Simulation summary

| Compound | Symmetry | System | Theory | Remark | Result |
|---|---|---|---|---|---|
| Co$_2$Cu$_3$Pd$_3$ | Pmmn, No. 59 | 2 + 2 superlattice | PBEsol | - | E$_f$ 0.09 eV atom⁻¹ |
| Sc6BC | P2/m | 1 + 1 superlattice | PBEsol | doubtful: the average over energy may be far from the value at the Fermi level itself, and can even change the other way | density of electronic states g(E) within roughly 0.4 eV on either side of the Fermi level 1.228 states/eV per atom |
| Ca$_2$GePd$_4$Si$_2$Sn | P4mm, No. 99 | 2 + 2 superlattice | r2SCAN | - | density of electronic states g(E) within roughly 0.4 eV on either side of the Fermi level 0.474 states/eV per atom |
| ordered Ba$_{0.5}$Ca$_{0.5}$Si$_2$ | P6/mmm, No. 191 | 1 + 1 superlattice | r2SCAN | - | mass per unit volume 3.549 g/cc; mean distance to the closest neighbouring atom 2.679 Å; a 4.073 Å; c lattice constant 9.439 Å; mean bond length at the Ba site for 12-fold coordination 3.467 Å; mean bond length at the Ca site for 12-fold coordination 3.201 Å |
| ordered Si$_{0.5}$Ge$_{0.5}$O$_2$ | P222$_1$, No. 17 | 4 + 4 superlattice | G0W0+BSE | - | binding energy E$_b$ of the lowest-energy direct exciton 1.403 eV; optical gap (lowest bright exciton) 6.378 eV; refractive index n at 589 nm with electron-hole interaction 1.554 |
| Ba4Pt2AuZn | P-6m2 | - | HSE06 | doubtful: it includes the strain energy of another functional's geometry | E$_f$ -0.64 eV atom⁻¹ |
| Fe$_2$Ni$_2$TaZn | P$\bar{4}$m2, No. 115 | 2 + 2 superlattice | PBEsol+DMFT | - | largest lasting magnetic moment of any d shell in the paramagnetic regime 0.644 Bohr magnetons; largest instantaneous d-shell magnetic moment 1.866 Bohr magnetons; quasiparticle mass enhancement 1.724 |
| AlCoRuTa | F$\bar{4}$3m, No. 216 | - | HSE06 | doubtful: it includes the strain energy of another functional's geometry | E$_f$ -0.73 eV atom⁻¹ |